the aqueous equilibrium N2H6²⁺ ⇌ N2H5⁺ + H⁺, ligand, in any protonation state: hydrazine; LC-ωPBE-D3(BJ)/SMD//B3LYP-D4 with no outer waters and a literature proton hydration energy (remark: the same calculation in ωB97M-V/SMD missed its lab check; the method's mean absolute error on like measurements is 3.8 log units); negative base-10 logarithm of the acid dissociation constant at 25 °C: -10.8
an O vacancy near the interface of Al2O3 on cation-terminated In0.5Ga0.5As(001), 5.8 Å into the amorphous Al2O3 from interface 2, the lower cation-terminated (001) face of In0.5Ga0.5As against Al2O3, at a site bonded to 3 Al, Fermi level at the VBM of In0.5Ga0.5As, against O2 molecules; r2SCAN (remark: one site in one model; not checked against measurements); E_form(q = 0): 6.53 eV
beta-gallium oxide [C2/m, No. 12], Cu_Ga, on the Ga site with 6 O neighbours at a mean 2.00 Å, net spin 3 μB at charge +1 and 2 μB at charge 0; HISS; mass-weighted structural difference ΔQ = (Σ m_i ΔR_i²)^½ between charge states +1 and 0: 2.52 amu^½ Å; largest atom displacement on changing charge state, +1/0: 0.20 angstrom
gaseous BrF2, name: bromine difluoride; ωB97X-D3(BJ); ω_1 (harmonic, 3 modes in ascending order): 179 cm⁻¹; ω_2 (harmonic, 3 modes in ascending order): 552 cm⁻¹; ω_3 (harmonic, 3 modes in ascending order): 584 cm⁻¹
In2O3 (Ia-3) doped with hydrogen to 9.5×10²⁰ cm⁻³ (2.08% of the oxygen sites), periodic array of neutral dopants, at the undoped r2SCAN lattice, no spin-orbit coupling; LAK on r²SCAN geometries (remark: not checked against measurements); change in VBM energy due to doping, with the host atom cores as reference: -0.025 eV; spectral weight P_Km(k) of the valence band edge state: 96 %; H contribution to the valence band maximum: 0.0 %; ΔE_CBM (doped minus undoped, host cores aligned): 0.198 eV; spectral weight P_Km(k) of the conduction band edge state: 93 %; fraction of the conduction band edge state on hydrogen: 2.4 %
monoclinic HfO2 [P21/c], Y on Hf's site, charge 0, spin 1/2, about C1 symmetry, nucleus: O with 3 Hf at 2.04 to 2.15 Å, 2.69 Å from the atom with the most spin; HSE06 (remark: a lower, rearranged state exists); ¹⁷O principal hyperfine coupling constant (smallest in magnitude): 1.64 MHz; intermediate-magnitude principal value of the ¹⁷O hyperfine tensor: 2.04 MHz; principal component of A(¹⁷O) with the largest absolute value: -8.48 MHz; core-polarisation term of the isotropic ¹⁷O HFCC: 2.75 MHz
gas-phase reaction SiH3Cl + HF → SiH2FCl + H2; transition-state theory on ωB97M-V//PBE0-D3(BJ) (remark: not checked against measurements; the barrier from the reactants' complex may be much higher); log10 of the pseudo-first-order rate constant in s⁻¹ at 100 Pa of co-reactant and 200 °C: -9.3; log10 of the pseudo-first-order rate constant in s⁻¹ at 100 Pa of co-reactant and 300 °C: -7.1; log10 of the pseudo-first-order rate constant in s⁻¹ at 100 Pa of co-reactant and 400 °C: -5.5
surface reaction CH2CHCHCH2(ads) + O(ads) → CH2CHCCH2(ads) + OH(ads) on Ir(111); harmonic transition-state theory on rev-vdW-DF2 (remark: this method missed its lab check on barriers; a lower path, on which other bonds change too, may exist); log10 of the forward rate constant in site⁻¹ s⁻¹ at 200 °C and unit coverages: -2.3; log10 of the forward rate constant in site⁻¹ s⁻¹ at 300 °C and unit coverages: 0.4; log10 of the forward rate constant in site⁻¹ s⁻¹ at 400 °C and unit coverages: 2.3; log₁₀(k_−1/s⁻¹), reverse step, per site with θ = 1 for each reacting adsorbate, T = 300 °C: -0.7
hydrogen-covered Si(001)-(2×1) surface, apart from the reaction site, with one antimony atom directly underneath that site, reaction B2H6(g) → BH3* + BH3(g) (dissociative adsorption) at the two atoms of one dimer (bare Si and bare Si), 2.36 nm² cell; r²SCAN+rVV10 (remark: the saddle covers only part of the step); R(B-Si) in the transition-state geometry, new bond: 2.54 angstrom; TS bond length of the B–B bond that is cleaved: 2.05 angstrom; transition-state interatomic distance of the B–H bond broken in the reaction, smaller of two values: 1.40 angstrom; TS bond length of the longer of the two B–H bonds that are cleaved: 2.28 angstrom; lower limit of the transition-state imaginary frequency: 235 cm⁻¹
bare TiN(100) slab, bis(ethylcyclopentadienyl)ruthenium adsorbed on a full inhibitor layer of butylphosphonic acid (bound by BuPO3H2 → PC4H10O3* + ½ H2; 5.6 per nm²), less one molecule per cell,, 1.78 nm² cell; transition-state theory on optB88-vdW//r²SCAN+rVV10 (remark: not checked against measurements; with estimated vibrations); log10[k_des,mol (s⁻¹)] at 150 °C: 10.1; log10[k_des,mol (s⁻¹)] at 250 °C: 11.7; log10[k_des,mol (s⁻¹)] at 350 °C: 12.7
gas-phase ion-pair formation e⁻ + (SiMe2OMe)2O → CH3Si(O)(CH3)OSi(CH3)2OCH3⁺ (rearranged) + CH3⁻ + e⁻, parent molecule: 1,3-dimethoxytetramethyldisiloxane; r²SCAN-D4//ωB97X-D3(BJ) (remark: not checked against measurements); thermodynamic energy threshold E_thr at 0 K: 8.75 eV
2×1-reconstructed Si(100) with both atoms of each dimer terminated by one H apiece, bis(ethylcyclopentadienyl)ruthenium adsorbed on a full inhibitor layer of butylphosphonic acid (bound by BuPO3H2 + H* → PC4H10O3* + H2; 5.1 per nm²), 1.18 nm² cell, gas at 10 Pa; transition-state theory on rev-vdW-DF2//r²SCAN+rVV10 (remark: not checked against measurements; with estimated vibrations); base-10 logarithm of the equilibrium fractional coverage of the intact adsorbate at 250 °C, without reactions: -9.9